Computed values

r²SCAN on r²SCAN+rVV10 geometries run on a-SiO2 (4.1 OH/nm²), adsorbed product of the step O-H* + O-GeF3* → (O)2GeF2* + HF (earlier: GeF4 binds at O-H and loses F as HF), adsorbate coverage of 0.69 per nm² (remark: one small patch, and a learned potential made the glass; the surface is metastable, as it has a lower form; the product may have lower forms) finished: shift of the vacuum level by the adsorbate (relative to the adsorbate-free surface) = 0.26 eV
r²SCAN on r²SCAN+rVV10 geometries run on β-Si3N4(0001) with 6.0 Si-H and 6.0 NH per nm², reacted HBr (split into Br (with no bond to the surface) and H (on N)), adsorbate coverage of 0.67 per nm² (remark: other products may be lower) finished: shift of the vacuum level by the adsorbate (relative to the adsorbate-free surface) = 1.04 eV
r²SCAN on r²SCAN+rVV10 geometries run on bare, unpassivated (-111) surface of the monoclinic polymorph of ZrO2, intact adsorbed GaMe3, adsorbate coverage of 0.75 per nm² finished: shift of the vacuum level by the adsorbate (relative to the adsorbate-free surface) = -0.10 eV
r²SCAN on r²SCAN+rVV10 geometries run on bare, unpassivated (001) surface of the monoclinic polymorph of HfO2, intact adsorbed Cl2, adsorbate coverage of 0.95 per nm² (remark: the surface is metastable, as it has a lower form; partly dissociated, with a bond stretched by over 18%; at best metastable, as a reacted form is lower; a bond of the surface opens) finished: shift of the vacuum level by the adsorbate (relative to the adsorbate-free surface) = 0.07 eV
r²SCAN on r²SCAN+rVV10 geometries run on bare wurtzite ZnO(10-10), adsorbed product of the step AlMe2(OiPr) → AlMe(OiPr)* + Me*, coverage 0.75 per nm² (remark: the product may have lower forms) finished: shift of the vacuum level by the adsorbate (relative to the adsorbate-free surface) = -0.30 eV
r²SCAN on r²SCAN+rVV10 geometries run on amorphous Al2O3 surface with F at an areal density of 7.2 atoms/nm², intact adsorbed SiMe2(NMe2)2, adsorbate coverage of 0.90 per nm² (remark: one small patch, and a learned potential made the glass; the surface is metastable, as it has a lower form) finished: shift of the vacuum level by the adsorbate (relative to the adsorbate-free surface) = -2.33 eV
r²SCAN on r²SCAN+rVV10 geometries run on bare Ge(100) slab with p(2×2) dimer buckling, adsorbed product of the step SiCl3* → SiCl2* + Cl* (earlier: Si2Cl6 dissociates at its bond to SiCl3; SiCl3 = trichlorosilyl), adsorbate coverage of 0.78 per nm² (remark: the product may have lower forms) finished: shift of the vacuum level by the adsorbate (relative to the adsorbate-free surface) = 0.49 eV
r²SCAN on r²SCAN+rVV10 geometries run on hydroxyl-covered hexagonal La2O3(0001) bearing 10.0 OH groups per square nanometer, adsorbed product of the step OH* + AcOH → OAc* + H2O, adsorbate coverage of 0.83 per nm² (remark: one of several forms of this termination; the surface is metastable, as it has a lower form; the product may have lower forms) finished: shift of the vacuum level by the adsorbate (relative to the adsorbate-free surface) = -0.01 eV
r²SCAN on r²SCAN+rVV10 geometries run on AlN(10-10) fully covered with Al-OH and N-H groups (one OH per top Al, one H per top N), intact adsorbed SiCl4, adsorbate coverage of 1.08 per nm² (remark: the surface is metastable, as it has a lower form; at best metastable, as a reacted form is lower) finished: shift of the vacuum level by the adsorbate (relative to the adsorbate-free surface) = 1.60 eV
r²SCAN on r²SCAN+rVV10 geometries run on a-InGaZnO4 (6.9 OH/nm²), adsorbed product of the step O-GaEt2* + H2O → O-GaEt(OH)* + C2H6 (earlier: GaEt3 binds at O-H and loses Et as C2H6), adsorbate coverage of 0.86 per nm² (remark: one small patch, and a learned potential made the glass; the surface is metastable, as it has a lower form; the product may have lower forms) finished: shift of the vacuum level by the adsorbate (relative to the adsorbate-free surface) = 0.05 eV
r²SCAN on r²SCAN+rVV10 geometries run on amorphous Si2N2O with 1.7 NH2, 3.4 OH and 3.4 NH per nm², adsorbed product of the step NH2* + H2O2 → OOH* + NH3, coverage 0.85 per nm² (remark: one small patch, and a learned potential made the glass; the surface is metastable, as it has a lower form; the product may have lower forms) finished: shift of the vacuum level by the adsorbate (relative to the adsorbate-free surface) = 0.42 eV
r²SCAN on r²SCAN+rVV10 geometries run on clean GaN(10-10), intact adsorbed SiH2I2, adsorbate coverage of 1.01 per nm² (remark: at best metastable, as a reacted form is lower) finished: shift of the vacuum level by the adsorbate (relative to the adsorbate-free surface) = -1.05 eV